First-principles data

| Formula | Symmetry | Case | Method | Remark | Result | experiment |
|---|---|---|---|---|---|---|
| beta-NaFeO2-type magnesium silicon nitride(100) surface | - | 13.2 Å thick film | PBE0@PBE | - | theoretical band gap 4.30 eV | bulk MgSiN2 (Pna21): band gap 5.6 eV (X-ray emission and absorption) |
| rhombohedral MgZn<sub>5</sub>O<sub>6</sub> | R3, rhombohedral | - | DFT (PBE) | - | lattice parameter a 5.693 Å; cell parameter along the c axis 15.86 Å | - |
| cubic Cr<sub>3</sub>Te(110) surface | Fm-3m, cubic | 8.3 Å thick film | DFT (LDA) | - | mean distance to the closest neighbouring atom 2.264 Å; separation of the film's two opposite outermost atomic planes 7.991 Å; minimum nearest-neighbour distance 2.094 Å | - |
| rhombohedral Cd<sub>2</sub>In<sub>3</sub>GaO<sub>8</sub> | R-3m, rhombohedral | neutral Ga antisite on the In site, supercell size: 28 atoms | DFT (PBEsol) | - | mean radial shift ⟨Δr⟩ of the defect's first neighbours (negative if inward) -0.130 Å; greatest distance moved by any host atom 0.138 Å | - |
| trigonal SnSi<sub>2</sub>CGe<sub>2</sub>(11-20) surface | P3m1, trigonal | 7.5 Å thick film | DFT (PBE) | doubtful: it includes the strain energy of another functional's geometry | surface energy 0.99 J/m² | - |
| monoclinic Li<sub>2</sub>AgF<sub>4</sub> | C2/c, monoclinic | Mg dopant on a Li site (site 1 of 2), 25% Mg doping | DFT (PBE) | doubtful: the average over energy may be far from the value at the Fermi level itself, and can even change the other way | DOS within ~0.4 eV of E<sub>F</sub> 0.304 states/eV per atom | - |
| LiNbO2 | Cmcm | under -1% of biaxial strain in the (11-20) plane | DFT (PBE) | - | theoretical maximum gap around the Fermi energy 2.033 eV; theoretical electronic gap between occupied and empty levels 1.587 eV | - |
| BPS2O2 | C2 | - | DFT (LDA) | - | volume 14.3 Å³/atom | - |
| Ni3Te4 | C2/m | - | MACE-MPA-0 (machine-learned potential) | - | volume 20.8 Å³/atom | - |
| tetragonal Ag<sub>2</sub>InSn | P4/mmm, tetragonal | - | DFT (PBEsol) | doubtful | DOS within ~0.4 eV of E<sub>F</sub> 0.330 states/eV per atom | - |
| griceite (lithium fluoride) | - | - | r2SCAN+rVV10 | - | theoretical maximum gap around the Fermi energy 10.26 eV; theoretical electronic gap between occupied and empty levels 10.26 eV | band gap 14.2 eV (single crystal, direct) |
| tetragonal ordered In<sub>0.75</sub>Ga<sub>0.25</sub>Te | I-42m, tetragonal | - | DFT (r2SCAN) | - | volume 32.2 Å³/atom | - |